Simulation summary

According to r2SCAN+rVV10, polar orthorhombic (space group No. 29) Hf₀.₅Zr₀.₅O₂ co-substituted with La (6.25% of cation sites) and Ga (6.25% of cation sites) plus compensating O-site vacancies (3.12% of O sites) (at zero stress, single quasirandom Hf₁₄Zr₁₄La₂Ga₂O₆₂ supercell without domain walls, tensor axes: 1 long axis, 3 along P (P = 0 in fluorite)) (remark: not checked against measurements) has a piezoelectric constant e33 of -1.38 C/m², a piezoelectric constant e31 of -1.11 C/m², a piezoelectric constant e32 of -1.46 C/m², a piezoelectric constant e15 of -0.14 C/m² and a piezoelectric constant e24 of 0.44 C/m².
At the r²SCAN level, the polar Pca2₁ phase of Hf₀.₇₅Zr₀.₂₅O₂ with 6.25 cat.% Sc and compensating vacancies on 1.56% of O sites (at zero stress, single quasirandom Hf₂₃Zr₇Sc₂O₆₃ supercell without domain walls, tensor axes: 1 long axis, 3 along P (P = 0 in fluorite)) (remark: not checked against measurements) shows a piezoelectric constant e33 of -1.15 C/m², a piezoelectric constant e31 of -1.58 C/m², a piezoelectric constant e32 of -1.41 C/m², a piezoelectric constant e15 of -0.25 C/m² and a piezoelectric constant e24 of 0.63 C/m².